{"compound": "O1 Sc6 Sn2", "system": "(0001) slab, thickness: approx. 10 Å, indexing: ordered cell, substitution: Ga for outermost Sc", "method": "r2SCAN meta-GGA", "density of electronic states g(E) within roughly 0.2 eV on either side of the Fermi level [states/eV per atom]": 0.551}